* 4H-SiC, vanadium atom occupying a silicon lattice site adjacent to a carbon-site vacancy, 4H polytype, charge 0, spin 1/2, on the hexagonal site of C and the hexagonal site of Si, about Cs symmetry, nucleus: Si with 4 C at 1.87 to 1.90 Å, 3.13 Å from the atom with the most spin, mean of 4 alike: DD-PBE0 on HSE06 geometries (remark: the isotropic part lacks core polarization) ²⁹Si isotropic hf coupling (A_xx + A_yy + A_zz)/3 -19.8 MHz, axial component b of the ²⁹Si hyperfine tensor (A∥ = a + 2b) -0.91 MHz
* Si, substitutional gold dopant adjacent to a substitutional tin dopant, charge +1, spin 1, about C3v symmetry, nucleus: Si with 4 Si at 2.34 to 2.36 Å, 3.91 Å from the atom with the most spin, mean of 6 alike: HSE06 (remark: the ground state is unsure; the isotropic part lacks core polarization) ²⁹Si isotropic hf coupling (A_xx + A_yy + A_zz)/3 -2.77 MHz, axial component b of the ²⁹Si hyperfine tensor (A∥ = a + 2b) -2.05 MHz
* low quartz (SiO2), sulfur atom occupying an oxygen lattice site adjacent to a tin atom occupying a silicon lattice site, charge +1, spin 1/2, about C1 symmetry, nucleus: Si with 3 O at 1.58 to 1.59 Å and 1 S at 2.17 Å, 2.17 Å from the atom with the most spin: DD-PBE0 on HSE06 geometries (remark: the isotropic part lacks core polarization) ²⁹Si isotropic hf coupling (A_xx + A_yy + A_zz)/3 21.6 MHz, axial component b of the ²⁹Si hyperfine tensor (A∥ = a + 2b) 0.54 MHz
* β-Si3N4 (#176), boron atom occupying a silicon lattice site adjacent to a silicon-on-nitrogen antisite, charge +1, spin 1/2, on the N site with 3 Si at a mean 1.73 Å, about C1 symmetry, nucleus: Si with 3 N at 1.71 to 1.72 Å and 1 Si at 2.21 Å, 2.21 Å from the atom with the most spin: DD-PBE0 on HSE06 geometries (remark: the isotropic part lacks core polarization) ²⁹Si isotropic hf coupling (A_xx + A_yy + A_zz)/3 -25.4 MHz, axial component b of the ²⁹Si hyperfine tensor (A∥ = a + 2b) -4.40 MHz